Crystal, Space group, Theory, Result
CrPaO5, No. 5, DFT-r2SCAN, calculated direct band gap 0.74 eV; calculated band gap with SOC 0.68 eV
YAgGa, No. 189, DFT-r2SCAN, "plasma energy 3.83 eV; root-mean-square Fermi velocity 4.63 ×10⁵ m/s; figure of merit ρ_0λ 16.5 ×10⁻¹⁶ Ω m²; plasma frequency along the direction where it is lowest 3.07 eV; ω_p,max 5.01 eV; best-axis ρλ 10.2 ×10⁻¹⁶ Ω m²"
HfCo4Zn8, No. 139, DFT-r2SCAN, Hf atomic magnetic moment μ(Hf) 0.09 μ_B; Co atomic magnetic moment μ(Co) 1.53 μ_B
NbW2Mo3, No. 65, DFT-r2SCAN, V/N 16.1 A^3/atom
Fe2NiPt, I-4m2, DFT-r2SCAN, formation enthalpy -0.20 eV per atom
VRuRhIr, No. 47, DFT-r2SCAN, mean Bader atomic volume of vanadium 8.8 Å3; mean Bader atomic volume of ruthenium 14.3 Å3; mean Bader atomic volume of rhodium 14.4 Å3; mean Bader atomic volume of iridium 16.7 Å3
ordered Mg0.5Zn0.5, No. 51, DFT-r2SCAN, spectral reflectance R(λ) at 450 nm 84 %; spectral reflectance R(λ) at 550 nm 79 %; spectral reflectance R(λ) at 633 nm 84 %; spectral reflectance R(λ) at 650 nm 85 %
TiCoZnAl, No. 216, DFT-r2SCAN, number of electrons in occupied 3p states per Al atom 3.0; mean energy of the filled aluminum 3p states measured from the Fermi level -3.68 eV